compound, system, method, "shortest Bi–N separation, defect charge +4 [Å]", "off-center distance of the Bi dopant, charge state +4 [Å]", "shortest Bi–N separation, defect charge 0 [Å]", "off-center distance of the Bi dopant, charge state 0 [Å]", "shortest Bi–N separation, defect charge -2 [Å]", "off-center distance of the Bi dopant, charge state -2 [Å]"
anosovite-type Ta₃N₅, "bismuth on the tantalum site (Bi_Ta), substitutional on Wyckoff letter c (multiplicity 4), nitrogen coordination number 6, mean neighbour distance 2.08 Å", DD-RSH-CAM, 2.12, 0.71, 2.09, 0.09, 2.17, 0.09